Computed values

Compound, Space group, Method, Result
YRh3SiB, P-6m2, r2SCAN, calculated bandgap 0.0 eV
SrGe2F6, C2/m, r2SCAN+rVV10, average electron effective mass 0.86 mₑ
La4S2SeSn, P2/m, HSE06, bandgap calculated with spin–orbit coupling (SOC) 0.00 eV
Al2Au4ScY, R-3m, r2SCAN, Y-site Vzz -1.18 ×10²¹ V/m²; η of the EFG at Y 0.00; Sc-site Vzz -0.51 ×10²¹ V/m²; η of the EFG at Sc 0.00; absolute value of the nuclear quadrupole coupling constant of scandium 2.73 MHz; highest zero-field quadrupole resonance frequency of the Sc nuclei 0.584 MHz
In2MnO6Ti, R3, r2SCAN+U, net spin moment 0.5 Bohr magnetons per atom
HfZr3C3N, R3m, r2SCAN, N 2p orbital occupancy per atom 4.2; centroid of the occupied N 2p PDOS (EF = 0) -4.60 eV
double perovskite LaMgNaO6Te, -, r2SCAN, absolute value of the nuclear quadrupole coupling constant of lanthanum 40.8 MHz; highest zero-field quadrupole resonance frequency of the La nuclei 8.74 MHz; Mg-site Vzz -0.198 ×10²¹ V/m²; η of the EFG at Mg 0.67; absolute value of the nuclear quadrupole coupling constant of magnesium 0.955 MHz; highest zero-field quadrupole resonance frequency of the Mg nuclei 0.267 MHz
Au6Pd5, Cmmm, r2SCAN, Fermi-level DOS projected onto Pd 4d orbitals (per eV per Pd atom) 0.67; Fermi-level DOS projected onto Au 5d orbitals (per eV per Au atom) 0.27
Rb3CuMn2Cl9, C2/m, r2SCAN+U shifted to the HSE06 gap, refractive index at 15° from [001] at a wavelength of 589 nm 1.81; index of refraction at 589 nm along a principal axis tilted 13° from a 2.19; refractive index along the b axis at 589 nm 3.52
Ba2GaSn3, Pmm2, r2SCAN, interband imaginary permittivity ε″ at 3 eV 11; interband imaginary permittivity ε″ at 5 eV 6.1
Eu2IrRhSn4, Amm2, r2SCAN, unscreened plasma frequency 3.46 eV; rms Fermi velocity ⟨v_F²⟩^(1/2) 4.47 ×10⁵ m/s; ρ0 × λ 20.7 ×10⁻¹⁶ Ω m²; smallest principal plasma frequency 2.88 eV; maximum plasma frequency 4.16 eV; product of resistivity and electron mean free path along the most favourable axis 14.5 ×10⁻¹⁶ Ω m²
Mg2PdPt2Sc2Zn, P-4m2, r2SCAN, interband imaginary permittivity ε″ at 3 eV 7.9; interband imaginary permittivity ε″ at 5 eV 8.4
ScTi2Pd9, P4/mmm, r2SCAN, unscreened free-electron (Drude) plasma energy 3.27 eV; lowest bare plasma energy over all polarisations 3.17 eV; lowest plasmon energy ħω_pl 9.22 eV; αs (opaque sample) 40 %; T_vis of a 10 nm film 13 %; width of the hyperbolic region 0.00 eV
Ag2Au9Pd, P4/mmm, r2SCAN, enthalpy of formation -0.1 eV per atom
K3La2PaSe6, C2/m, r2SCAN+rVV10, DOS at EF with SOC 0.46 per eV per atom
C15H19ClN2Pd, P-1, r2SCAN+rVV10, Bader volume averaged over N sites 10.9 Å3; Bader volume averaged over H sites 6.3 Å3; Bader volume averaged over Pd sites 18.7 Å3; Bader volume averaged over C sites 10.3 Å3; Bader volume averaged over Cl sites 31.1 Å3